Pt2NdSiGe (space group I4mm, no. 107), +3.6% shear deformation between [001] and [100]
functional: MS0
total magnetic moment per atom: 0.6 Bohr magnetons per atom

VF3 (space group Pm-3m, no. 221), moments alternating up-down-up-down
functional: GGA-PBEsol
total magnetic moment per atom: 0.0 Bohr magnetons per atom

Mn2S3 (space group R-3c, no. 167)
functional: r2SCAN+SOC
total magnetic moment per atom: 0.0 Bohr magnetons per atom

NiOBr (space group Pmmn, no. 59), lattice parameters set to TiOBr values
functional: r²SCAN
total magnetic moment per atom: 0.3 Bohr magnetons per atom

Co2Pt2Ni3 (space group R-3m), -3.6% uniaxial strain along [1-100], other dimensions held
functional: GGA-PBEsol
total magnetic moment per atom: 0.8 Bohr magnetons per atom

Cu3Au4Mn2 (space group C2/m, no. 12)
functional: HISS
total magnetic moment per atom: 1.0 Bohr magnetons per atom

Pd5Co (space group R32, no. 155)
functional: DFT-LDA
total magnetic moment per atom: 0.6 Bohr magnetons per atom

HgMnSSe (space group P3m1, no. 156)
functional: GGA-PBEsol
remark: not the ground state
total magnetic moment per atom: 1.2 Bohr magnetons per atom